crystal	space group	case	method	remark	result
alpha-quartz O2Si	#154	silicon vacancy defect adjacent to a phosphorus-for-silicon substitution, spin magnetic moments of 2 and 1 μB in charge states +1 and 0, respectively	HSE06 hybrid DFT	-	ΔQ in the one-dimensional configuration coordinate diagram (+1/0) 8.23 amu^½ Å; max. atomic displacement, +1/0 1.20 angstrom
near-interface H interstitial in Si3N4/Si(111)	-	0.9 Å from interface 1 in a-Si3N4, bonded to 1 N for q = +1 and to 1 N for q = -1	HSE06 hybrid DFT	one site in one model; a metastable level; the H stays a proton, with its electrons on the stack's own atoms; this method missed its lab check; includes rebonding	ΔQ = (Σ m_i ΔR_i²)^½ between charge states 0 and -1 10.0 amu^½ Å
zinc-blende CdTe	F-43m	interstitial Te, net spin 1 μB at charge +1 and 0 μB at charge 0	HSE06 hybrid DFT	-	ΔQ in the one-dimensional configuration coordinate diagram (+1/0) 9.19 amu^½ Å; max. atomic displacement, +1/0 0.31 angstrom
tetragonal rutile O2Sn	-	platinum-for-tin substitution, spin magnetic moments of 1 and 0 μB in charge states +1 and 0, respectively	DD-r2SCAN	-	ΔQ in the one-dimensional configuration coordinate diagram (+1/0) 1.21 amu^½ Å; max. atomic displacement, +1/0 0.08 angstrom
wurtzite AlN	P63mc	Sb on N's site, net spin 1 μB at charge +1 and 0 μB at charge 0	r2SCAN meta-GGA	-	ΔQ in the one-dimensional configuration coordinate diagram (+1/0) 1.51 amu^½ Å; max. atomic displacement, +1/0 0.19 angstrom
β-Ga2O3	-	hydrogen interstitial adjacent to a nitrogen-for-oxygen substitution, O site surrounded by 3 Ga atoms averaging 1.91 Å away, m_tot(q = +3) = 1 μB, m_tot(q = +2) = 0 μB, q = +2 not in its ground-state configuration	HISS	the pair isn't bound at some charges	ΔQ in the one-dimensional configuration coordinate diagram (+3/+2) 4.38 amu^½ Å; max. atomic displacement, +3/+2 0.43 angstrom
HfZrO4	Pc	Au on Hf's site, net spin 0 μB at charge -1 and 1 μB at charge -2	r2SCAN meta-GGA	-	ΔQ in the one-dimensional configuration coordinate diagram (-1/-2) 1.87 amu^½ Å; max. atomic displacement, -1/-2 0.17 angstrom
wurtzite GaN	#186	magnesium-for-gallium substitution adjacent to a lithium-for-gallium substitution, total magnetic moment 1 μB for q = 0 and 2 μB for q = -1, metastable configuration at q = -1	DD-r2SCAN	-	ΔQ in the one-dimensional configuration coordinate diagram (0/-1) 3.39 amu^½ Å; max. atomic displacement, 0/-1 0.33 angstrom
4H-CSi	-	carbon vacancy defect adjacent to a germanium-for-silicon substitution, hexagonal Si site plus cubic (k) C site, M(q = -1) = 1 μ_B, M(q = -2) = 0 μ_B	r2SCAN meta-GGA	-	ΔQ in the one-dimensional configuration coordinate diagram (-1/-2) 2.63 amu^½ Å; max. atomic displacement, -1/-2 0.35 angstrom
monoclinic HfO2	-	silicon-for-hafnium substitution adjacent to a niobium-for-hafnium substitution, total magnetic moment 1 μB for q = 0 and 2 μB for q = -1, metastable configuration at q = 0	HSE06 hybrid DFT	-	ΔQ in the one-dimensional configuration coordinate diagram (0/-1) 1.49 amu^½ Å; max. atomic displacement, 0/-1 0.10 angstrom
Hf_In near the a-HfO2/a-In2O3 interface	-	3.0 Å from interface 1 in a-In2O3, coordinated by 6 O	HSE06 hybrid DFT	one site in one model; the glass itself may hold the carrier; includes a wider rearrangement of the stack; involves a charge at which the stack's own anions bond to each other; not converged with the cell's size; includes rebonding	ΔQ = (Σ m_i ΔR_i²)^½ between charge states +3 and +1 26.3 amu^½ Å
C	Fd-3m	B on C's site next to interstitial H, net spin 1 μB at charge -1 and 0 μB at charge -2	DD-r2SCAN	the pair isn't bound at some charges	ΔQ in the one-dimensional configuration coordinate diagram (-1/-2) 0.32 amu^½ Å; max. atomic displacement, -1/-2 0.07 angstrom